Simulation summary

compound	symmetry	theory	heat of formation [eV per atom]
quadruple perovskite Fe4Cu3YO12	No. 204	r2SCAN	-1.59